First-principles data

With r2SCAN, we obtain for the 193Ir Mössbauer parameters of Mg-Ir-Au compound Mg8IrAu2 in C2/m a δ(Ir) relative to metallic Ir of 0.76 mm/s.

Calculations on SrCa2Rh6P6 in Immm with r2SCAN yield an average volume of strontium atoms by Bader partitioning of 17.4 Å³, an average volume of calcium atoms by Bader partitioning of 13.1 Å³, an average volume of rhodium atoms by Bader partitioning of 16.9 Å³ and an average volume of phosphorus atoms by Bader partitioning of 18.0 Å³.